{"formula": "PtNaRbF₆", "sg": "P312", "xc": "SOGGA", "remark": "without LO-TO splitting", "highest-frequency Γ mode without LO–TO splitting [cm⁻¹]": 585}
{"formula": "CrTa₄", "sg": "I4/m", "xc": "PET-OMat-S (machine-learned potential)", "remark": "without LO-TO splitting", "highest-frequency Γ mode without LO–TO splitting [cm⁻¹]": 206}
{"formula": "MgRhZn", "sg": "Amm2", "case": "+1% biaxial strain in the (100) plane", "xc": "PET-OMAD-S (machine-learned potential)", "remark": "without LO-TO splitting", "highest-frequency Γ mode without LO–TO splitting [cm⁻¹]": 328}
{"formula": "AlRh₂Ta", "sg": "I4/mmm", "xc": "PBEsol", "remark": "without LO-TO splitting", "highest-frequency Γ mode without LO–TO splitting [cm⁻¹]": 314}